Computed values

According to r²SCAN, an O atom (bonded to 1 In and 3 Zn; 3.05 Å from the defect) at interstitial H (charge -1; as a hydroxyl; nearest metals In at 2.5 Å, Zn at 2.7 Å, Zn at 2.7 Å, Zn at 2.7 Å and Zn at 2.7 Å) in amorphous indium gallium zinc oxide with an atomic ratio of In:Ga:Zn = 1:1:4 (remark: not checked against measurements; a learned potential made the glass; metals trap two of the electrons, and in HSE06 such forms are almost never as stable as charge +1; includes a lasting rearrangement of the glass; without the cell's charged background, about 0.2 eV higher per unit of positive charge; with the core hole its sign may differ) has an initial-state O 1s binding-energy shift (relative to its element's mean in the defect-free film) of -0.01 eV and an initial-state O 1s binding-energy shift (relative to the same atom without the defect) of 0.05 eV.